[r2SCAN+rVV10] ZrMo2(111)/trigonal La2O3(0001) stack (remark: this method failed a lab check: work of separation): separation work = 1.84 J/m²